Calculations on Rh substituting for Cu in amorphous Cu50Zr50 (average over sites) with PBEsol on r²SCAN geometries (remark: not checked against measurements; a learned potential made the glass; sites were chosen for an easy hop of the host's atom) yield an energy gained on bringing a Cu vacancy from far away to a neighbouring site of 0.14 eV. With RPBE on r²SCAN geometries, we obtain for Al substituting for Cu in amorphous Cu50Ta50 (average over sites) (remark: not checked against measurements; a learned potential made the glass; only 2 sites gave a value; sites were chosen for an easy hop of the host's atom) an energy gained on bringing a Cu vacancy from far away to a neighbouring site of 0.11 eV and a vacancy-mediated migration barrier into an adjacent Cu vacancy of 0.53 eV. With PBEsol on r²SCAN geometries, we obtain for Si on Cu's site in amorphous Cu50Ta50 (mean over sites) (remark: not checked against measurements; a learned potential made the glass; only 2 sites gave a value; sites were chosen for an easy hop of the host's atom) an energy gained on bringing a Cu vacancy from far away to a neighbouring site of 0.23 eV and a vacancy-mediated migration barrier into an adjacent Cu vacancy of 0.83 eV.